Simulation summary

According to PBE+D3(BJ), a 2D form of SbScSe2Te [R3m, No. 160] (number of layers: 2) (remark: doubtful) has a work function of 3.8 eV.
At the DFT-LDA level, the (11-20) CoNi surface [R-3m, No. 166] (3.7 Å slab) shows a work function of 4.6 eV.
At the DFT (PBEsol) level, the (010) Mg3Cu5 surface [Amm2, No. 38] (17.9 Å slab) shows a work function of 4.3 eV.
At the DFT (PBEsol) level, Ga substituting for Pt (next to 3 S and 3 Se) in a sheet of Pt4S4TeSe3 (8.33% Ga) (remark: doubtful) shows a work function of 6.2 eV.
Experiment gives Pd2Si (P-62m) a work function of 5.1 eV. At the DFT (PBEsol) level, the (10-10) Pd2Si surface [P-62m, No. 189] (11.1 Å slab) shows a work function of 4.7 eV.
According to DFT (PBEsol), the (110) PtNiSi2 surface [P4mm, No. 99] (4.6 Å slab) has a work function of 5.0 eV.
At the DFT (PBEsol) level, the (100) surface of HfVO4 [P21] (14.4 Å film) shows a work function of 5.1 eV.
According to DFT (PBEsol), the (110) D03 Fe3Ga surface (4.0 Å slab) has a work function of 4.7 eV.